Simulation summary

Task: estimate the r²SCAN result for the recoil ejection of GeCl from the surface of Si0.5Ge0.5(100)-(2×1), with one Cl on each dimer atom (kick 50° from the outward normal at a random open azimuth to the group GeCl as a whole, which has 2 Ge-Ge and 1 Ge-Si bonds to the surface and whose Ge lies 2.05 Å below the highest atom, 1.22 nm² cell at 0 K) (remark: Bader's method divides the host's own bonds unreliably).
Answer: pre-kick Bader charge of the kicked Ge 0.40 e, mean Bader charge on the bonded Ge neighbors before the kick -0.20 e and mean Bader charge on the bonded Si neighbors before the kick 0.89 e